DFT results

Compound; Symmetry; Case; Theory; Remark; Result
dried amorphous SiO2, with strained, exposed Si and 1.4 free OH per nm²; -; "Cl atom (in Cl3Zr; bonded to Zr; one of 3 alike) of reacted ZrCl4 (split into Cl3Zr (on O) and Cl (on Si)), coverage 0.69 per nm²"; PBEsol ΔSCF on r2SCAN+rVV10 geometries; "its lab check passed, but had no case like this; one small patch, and a learned potential made the glass; the surface is metastable, as it has a lower form; other products may be lower"; Cl 2p3/2 BE (vs. E_vac of the adsorbate-free surface, one-point calibration to experiment) 205.21 eV
Pd2Si; P-62m; free-standing 0.45 nm diameter [0001] nanowire, 4 atoms per repeat, as Pd2Si2; RPBE on rescaled r2SCAN geometries; "not checked against measurements; partly reconstructed from the ideal cut"; "energy ΔE above the bulk crystal at T = 0 K with diamond-phase Si as the reservoir for atoms in excess of stoichiometry 1.082 eV per atom; nominal-area surface energy γ (0 K, excess atoms at the chemical potential of bulk Si in the diamond structure) 1.35 J/m²"